Compound  System  Theory  Remark  Intrinsic coercive field from the maximum slope of the switching path, forward [MV/cm]  Intrinsic E_c from the steepest slope of the path (backward) [MV/cm]
polar orthorhombic (Pca21) Hf0.5Zr0.5O2 with La on 3.12% of the cation sites, Y on 3.12% of the cation sites and compensating vacancies on 1.56% of the O sites  stress-free, one quasi-random Hf15Zr15LaYO63 cell, uniform polarization reversal through the tetragonal structure  LDA  the same calculation in r2SCAN+rVV10 missed its lab check; real films switch at far lower fields  9.4  6.9
Sn-doped polar orthorhombic (Pca2_1) HfO2 with Sn on 3.12% of the cation sites and uncompensated vacancies on 3.12% of the O sites  zero external stress, single Hf31SnO62 SQS cell, concerted ferroelectric switching by O migration across the cation layers via Pbcm  GGA-PBEsol  the same calculation in r2SCAN+rVV10 missed its lab check; real films switch at far lower fields  21.8  15.6
HfO2:Zr in the polar orthorhombic phase at 75% cation substitution, the dopants filling adjacent (010) cation planes in turn  unstressed, Zr24Hf8O64 simulation cell, uniform polarization switching through a tetragonal intermediate structure  r²SCAN  the same calculation in r2SCAN+rVV10 missed its lab check; real films switch at far lower fields  12.5  12.5
polar o-HfO2 co-doped on the cation sublattice with Gd (12.5%) and Ta (12.5%)  all stresses relaxed to zero, one SQS model Hf24Gd4Ta4O64, homogeneous (not domain-wall) switching with polar and spacer layers swapped  r2SCAN+rVV10  this method missed its lab check; another path to the same state is lower; real films switch at far lower fields  11.6  11.9
polar Pca2₁ Hf0.5Zr0.5O2 containing Y on 6.25% of cation sites together with compensating O-site vacancies on 1.56% of O sites  all stresses relaxed to zero, one SQS model Hf15Zr15Y2O63, homogeneous (not domain-wall) switching with polar and spacer layers swapped  GGA-PBEsol  the same calculation in r2SCAN+rVV10 missed its lab check; real films switch at far lower fields  10.5  8.4
wurtzite AlN with Gd on 33.3% of the cation sites  stress-free, one quasi-random Al32Gd16N48 cell, uniform polarization reversal through the layered hexagonal structure  r²SCAN  the same calculation in r2SCAN+rVV10 missed its lab check; real films switch at far lower fields  26.8  29.4
wurtzite AlN with Be on 6.25% of the cation sites and compensating vacancies on 2.08% of the N sites  stress-free, single Al45Be3N47 special quasirandom structure, collective polarization reversal through the hexagonal-BN-like intermediate  r²SCAN  the same calculation in r2SCAN+rVV10 missed its lab check; real films switch at far lower fields  28.5  28.4
polar Pca2₁ ZrO2 with cation-site Al and anion-site F fractions of 6.25% and 3.12% respectively  zero stress, one Zr30Al2O62F2 SQS supercell, coherent switching path through the t-phase  GGA-PBEsol  the same calculation in r2SCAN+rVV10 missed its lab check; real films switch at far lower fields  8.8  6.7
polar orthorhombic HfO2 (space group Pca2₁)  film orientation (101), biaxial strain +1%, switching mode uniform, path with polar and spacer layers exchanged  r2SCAN+rVV10  this method missed its lab check; real films switch at far lower fields  17.2  17.2
zinc- and silicon-codoped wurtzite AlN, with 12.5% and 12.5% of cation sites occupied, respectively  stress-free, single Al36Zn6Si6N48 special quasirandom structure, collective polarization reversal through the hexagonal-BN-like intermediate  r²SCAN  the same calculation in r2SCAN+rVV10 missed its lab check; real films switch at far lower fields  38.0  37.7
polar Pca2₁ ZrO2 containing Sr on 3.12% of cation sites together with compensating O-site vacancies on 1.56% of O sites  (111)-oriented film at -2% epitaxial strain, biaxial, one Zr31SrO63 special quasirandom structure, uniform switching through the t-phase  GGA-PBEsol  the same calculation in r2SCAN+rVV10 missed its lab check; real films switch at far lower fields  7.6  6.5
polar Pca2₁ ZrO2 containing Al on 6.25% of cation sites together with compensating O-site vacancies on 1.56% of O sites  (001) epitaxial film, biaxial strain of -2%, alloy modelled by one Zr30Al2O63 SQS, spatially uniform switching by oxygen transit through the metal planes, via Pbcm  r2SCAN+rVV10  this method missed its lab check; real films switch at far lower fields  15.4  11.2
wurtzite AlN containing 27.1 at.% scandium relative to total cations  ε = +1% (biaxial), (0001) film, Al35Sc13N48 SQS supercell, collective wurtzite-to-wurtzite inversion via the layered-hexagonal geometry  r2SCAN+rVV10  this method missed its lab check; real films switch at far lower fields  21.7  21.3
polar orthorhombic (Pca21) ZrO2 with Y on 6.25% of the cation sites and compensating vacancies on 1.56% of the O sites  (111) film at 0% biaxial strain, one quasi-random Zr30Y2O63 cell, uniform polarization reversal with oxygen crossing the cation planes, through Pbcm  GGA-PBEsol  the same calculation in r2SCAN+rVV10 missed its lab check; real films switch at far lower fields  16.2  15.0
polar o-Hf0.5Zr0.5O2 co-doped on the cation sublattice with Ca (6.25%) and Nb (12.5%)  zero stress, one Hf13Zr13Nb4Ca2O64 SQS supercell, coherent switching path through the t-phase  r2SCAN+rVV10  this method missed its lab check; the tetragonal structure is no minimum here, so the path may pass by others; real films switch at far lower fields  10.0  13.4
wurtzite GaN with Gd on 16.7% of the cation sites  (0001) film at +2% biaxial strain, one quasi-random Ga40Gd8N48 cell, uniform polarization reversal through the layered hexagonal structure  LDA  the same calculation in r2SCAN+rVV10 missed its lab check; real films switch at far lower fields  31.5  31.6